Within Boltzmann equation in PET-MAD, on a structure that the potential relaxed and DFT didn't, Rb7NbBi2Sb2 (rubidium niobium bismuth antimonide) (P21, monoclinic) (temperature: 300) is found to have a relative coherence contribution to the lattice thermal conductivity at 300 K (BTE, machine-learned potential) of 50.22 %, a four-phonon scattering fraction for heat-carrying phonons at 300 K (BTE, MLIP) of 13.9 %, a κ-weighted median phonon MFP (MLIP, BTE, 300 K) of 7.6 nm, a κ_lat (a axis, 300 K, MLIP-BTE) of 0.19 W/m-K, a MLIP-based phonon thermal conductivity in the b direction at 300 K from Boltzmann transport theory of 0.20 W/m-K and a c-axis lattice thermal conductivity at 300 K from the Boltzmann transport equation with a machine-learned potential of 0.20 W/m-K. Within r²SCAN+rVV10, NaYSnTe3 (sodium yttrium tin telluride) (Imm2, orthorhombic) (temperature: 300) is found to have a c-axis lattice thermal conductivity at 300 K from the Boltzmann transport equation with r2SCAN of 0.90 W/m-K. LaMg2VN4 (lanthanum magnesium vanadium nitride) (P3121, trigonal) was studied in r²SCAN, where its crystallographic density Dx equals 4.50 g/cc and its energy of cohesion equals 5.17 eV/atom. Within r²SCAN, ReAl2 intermetallic (I4/mmm, tetragonal) is found to have a modulus of rigidity (G) of 81 GPa and a Young's modulus of 212 GPa. C1b MgAgAs was studied in Meep, on r²SCAN, where its 365 nm extinction ratio as a wire-grid polarizer equals 53.6 dB and its TM transmittance of the wire-grid polarizer at 365 nm equals 58 %. MgNi3O7 (magnesium nickel oxide) (P-1, triclinic) was studied in r²SCAN, where its cell volume per atom equals 9.0 A^3/atom. MgGaAlO4 (Imma) was studied in HSE, where its calculated minimum direct energy gap equals 5.35 eV and its calculated Eg (with SOC) equals 5.35 eV. Within r²SCAN, RhBO3 (P63/m, hexagonal) is found to have an enthalpy of formation of -1.59 eV/atom. A (210)-oriented surface of Lu5Zr3Co16 intermetallic (P-43m, cubic) was studied in r²SCAN, where its γ_surf equals 2.07 J/m2. Within r²SCAN+rVV10, BaMgI4 (Pnma) is found to have an enthalpy of formation of -1.57 eV/atom. Within r²SCAN, a cubic K2Sn2O3(100) slab is found to have a γ_surf of 0.54 J/m2. Within GGA-PBEsol, LaPr4Ga intermetallic (P-3m1, trigonal) is found to have an enthalpy of formation of -0.09 eV/atom. Within r²SCAN, for the best-conducting or the mean polarisation, WAl4 intermetallic (Cm, monoclinic) (remark: above a zero of ε1 at 0.56 eV that is too damped to count) is found to have an energy of the first plasmon for the polarisation of highest conductivity or averaged over polarisations of 18.62 eV. LuAgMgTe3 (R3m) (temperature: 600, bands: hse06, carriers: electrons, doping: 19) was studied in phonons at Γ and the response to a field (r²SCAN), where its total (electronic + ionic) dielectric constant passed to AMSET equals 12.7 and its ħω_po equals 19 meV. Mg3Te2Se (Cc, monoclinic) was studied in HSEsol, where its calculated bandgap equals 3.13 eV. Within r²SCAN+rVV10, Cu2Ga4Te7 (copper gallium telluride) (C2, monoclinic) is found to have a net spin moment of 0.00 Bohr magnetons per atom.